DFT results

ZrNiAs (P-6m2); OFR2; formation energy: -0.95 eV/atom
barium monotelluride (P-3m1); r2SCAN+rVV10; formation energy: -2.08 eV/atom [lab value: BaTe (Fm-3m): formation enthalpy -269.6 kJ/mol, or -1.397 eV/atom]
CuHgBe2GaTe5 (C2); r2SCAN+rVV10; formation energy: -0.32 eV/atom
Na<sub>4</sub>Ge<sub>2</sub>Se (Fd-3m); r2SCAN meta-GGA; formation energy: -0.60 eV/atom